We ran r2SCAN on the point defect N_{O} (site 2 of 10) in tantalum vanadium oxide Ta3VO10 [Pm, No. 6] (5% N) (remark: doubtful) and found that its largest spin moment on one atom is 0.610 μB.
When the point defect N_{O} (site 4 of 8) in aluminum tantalum niobium oxide Al2TaNbO8 [P1, No. 1] (1 in 24) is calculated with PBE (remark: doubtful), the largest spin moment on one atom is 0.462 μB.
We ran r2SCAN on the neutral point defect V_{Ge} (site 1 of 2) in Ge5SiN8 [I-4, No. 82] (28-atom cell) (remark: doubtful) and found that its largest spin moment on one atom is 0.567 μB.
When a neutral P vacancy in InAlPSb [R3m] (28-atom cell) is calculated with HSE06, the largest spin moment on one atom is 0.075 μB.